| formula | symmetry | system | theory | result |
|---|---|---|---|---|
| Ni<sub>6</sub>AlTe<sub>2</sub> | Cm, #8 | - | r2SCAN+SOC | DOS within ~0.4 eV of E<sub>F</sub> 0.713 states/eV per atom |
| ordered Mg<sub>0.8</sub>Zn<sub>0.2</sub>S<sub>0.6</sub>Se<sub>0.4</sub> | Cm, #8 | - | HSE | D<sub>calc</sub> 2.947 g/cc; mean nearest-neighbour (NN) spacing 2.441 Å; a 13.48 Å; b lattice parameter 4.042 Å; c 9.932 Å; ∠(a, c) of the conventional cell 119.8 ° |
| wolframite-type scandium orthotantalate | - | hafnium-on-tantalum substitution, Hf doping level: 12.5% | r²SCAN | a 4.819 Å; b lattice parameter 5.697 Å; c 5.133 Å; average distance from the dopant site to its 6 nearest neighbors 2.082 Å; change in cell volume per atom 0.832 % |
| Rb<sub>2</sub>PoBr<sub>6</sub> | Fm-3m, #225 | antimony-on-polonium substitution, 1/4 substitution | GGA-PBEsol | total magnetization of the cell 0.995 μB; max. atomic spin moment m<sub>s</sub> 0.169 μB |
| Ta4W3Mo4 | C2/m | neutral W vacancy (next to 4 Mo, 2 Ta and 2 W), 44-atom cell, from the pure elements | r²SCAN | E<sub>form</sub> 4.26 eV |
| Na<sub>2</sub>ZnPH(100) surface | P2<sub>1</sub>/m, #11 | 17.9 Å thin film | r²SCAN | E<sub>vac</sub> − E<sub>VBM</sub> 2.25 eV |
| dipalladium silicide (Pd<sub>2</sub>Si) | P31m, #157 | lithium-on-palladium substitution (4-fold site), 1/18 substitution | v2-sregTM | DOS within ~0.4 eV of E<sub>F</sub> 0.194 states/eV per atom |
| RhCo<sub>4</sub>(10-11) surface | R-3m, #166 | 8.8 Å thin film | r²SCAN | work function 4.58 eV |